Computed values

Calculations on the gas-phase protonolysis TS for TiF4 + CH3CH2OH → Ti(CH3CH2O)F3 + HF (singlet path) with ωB97X-D3(BJ) yield a breaking Ti–F bond length of 2.12 Å, a Mayer bond order of the scissile titanium–fluorine bond of 0.43, a breaking H–O bond length of 1.24 Å, a Mayer bond order of the scissile hydrogen–oxygen bond of 0.40, an interatomic distance R(Ti-O) of the incipient bond of 1.92 Å and a Mayer bond order of the incipient Ti···O bond of 0.71.
With ωB97X-D3(BJ), we obtain for the gas-phase conversion of Ti(OH)F3 to Ti(OH)2F2 via protonolysis by H2O with release of HF a distance between the Ti and F atoms of the reacting bond in the first reactant of 1.75 Å, a Ti–F Mayer bond order in the first reactant (reacting bond) of 0.95, a Hirshfeld atomic charge on titanium in reactant 1 of 0.80 e, a H–O bond length (reacting bond, second reactant) of 0.96 Å and a BO_Mayer(H–O) of the reacting bond in reactant 2 of 1.00.